Q: What does ωB97M-V//ωB97X-D3(BJ) give for the gas-phase dissociative electron attachment e⁻ + i-C3F7OCH3 → CF3CF(O)CF3⁻ + CH3 (parent molecule: heptafluoroisopropyl methyl ether) (remark: not checked against measurements)?
A: The thermochemical threshold energy at 0 K is -0.55 eV.

Task: estimate the B2GP-PLYP-D3(BJ)//ωB97X-D3(BJ) result for the gas-phase dissociative electron attachment e⁻ + ZnH(NHtBu) → Zn(NHtBu)⁻ + H (remark: not checked against measurements).
Answer: thermochemical threshold energy at 0 K 2.16 eV

Q: What does ωB97M-V//ωB97X-D3(BJ) give for the gas-phase dissociative electron attachment e⁻ + SrCp2 → SrCp⁻ + Cp (remark: not checked against measurements)?
A: The thermochemical threshold energy at 0 K is 3.10 eV.

Task: estimate the ωB97M-V//ωB97X-D3(BJ) result for the gas-phase electron–CoClBr2 collision process yielding the CoClBr⁺ fragment ion, a neutral Br atom and 2 free electrons (remark: not checked against measurements).
Answer: thermochemical threshold energy at 0 K 11.61 eV

Q: What does r2SCAN-D4//ωB97X-D3(BJ) give for the electron-induced dipolar dissociation of gaseous C2F3Br into F⁻ and rearranged CFBrCF⁺ (parent molecule: bromotrifluoroethylene) (remark: not checked against measurements; a ground state's spin is unsure)?
A: The thermochemical threshold energy at 0 K is 11.53 eV.

Task: estimate the B2GP-PLYP-D3(BJ)//ωB97X-D3(BJ) result for the polar dissociation of an isolated C2F5 molecule to CF3⁺ and CF2⁻ by electron impact (parent molecule: pentafluoroethyl radical) (remark: not checked against measurements).
Answer: thermochemical threshold energy at 0 K 11.25 eV

Task: estimate the r2SCAN-D4//ωB97X-D3(BJ) result for dissociative ionization of gaseous Se(SH)2 to Se(SH)⁺ + SH + 2e⁻ by electron impact (remark: not checked against measurements; a ground state's spin is unsure).
Answer: thermochemical threshold energy at 0 K 11.15 eV

Q: What does r2SCAN-D4//ωB97X-D3(BJ) give for electron-impact ion-pair formation from gas-phase MoF2(NH2) giving MoF(NH2)⁺ and F⁻ (remark: not checked against measurements)?
A: The thermochemical threshold energy at 0 K is 9.88 eV.

Task: estimate the CCSD(T)//ωB97X-D3(BJ) result for the gas-phase dissociative electron attachment e⁻ + SiHMe(OEt)2 → SiHMe(OEt) + OEt⁻ (remark: not checked against measurements).
Answer: thermochemical threshold energy at 0 K 3.53 eV

Q: What does B2GP-PLYP-D3(BJ)//ωB97X-D3(BJ) give for the gas-phase dissociative electron attachment e⁻ + Ge(NHMe)(NEtMe) → Ge(NHMe) + NEtMe⁻ (remark: not checked against measurements)?
A: The thermochemical threshold energy at 0 K is 2.51 eV.

Q: What does B2GP-PLYP-D3(BJ)//ωB97X-D3(BJ) give for the gas-phase dissociative electron attachment e⁻ + NEt → CH3CHN⁻ + H (parent molecule: ethylnitrene) (remark: not checked against measurements)?
A: The thermochemical threshold energy at 0 K is 0.65 eV.

Q: What does B2GP-PLYP-D3(BJ)//ωB97X-D3(BJ) give for the process e⁻ + B(OH2) → B⁻ + H2O (DEA, gas phase) (remark: not checked against measurements; the neutral has a lower form)?
A: The thermochemical threshold energy at 0 K is -0.05 eV.

Q: What does PBE0-D3(BJ)//ωB97X-D3(BJ) give for the gas-phase ion-pair formation e⁻ + TiCpF → TiF⁺ + Cp⁻ + e⁻ (remark: not checked against measurements)?
A: The thermochemical threshold energy at 0 K is 9.60 eV.

Task: estimate the PBE0-D3(BJ)//ωB97X-D3(BJ) result for the gas-phase dissociative electron attachment e⁻ + IF3 → IF2⁻ + F (remark: not checked against measurements).
Answer: thermochemical threshold energy at 0 K -1.05 eV

Q: What does B2GP-PLYP-D3(BJ)//ωB97X-D3(BJ) give for the gas-phase dissociative electron attachment e⁻ + AlMe(tBu) → AlMe + tBu⁻ (remark: not checked against measurements)?
A: The thermochemical threshold energy at 0 K is 1.48 eV.

Q: What does r2SCAN-D4//ωB97X-D3(BJ) give for the gas-phase electron–ZrS2 collision process yielding the ZrS⁺ fragment ion, a neutral S atom and 2 free electrons (remark: not checked against measurements)?
A: The thermochemical threshold energy at 0 K is 12.11 eV.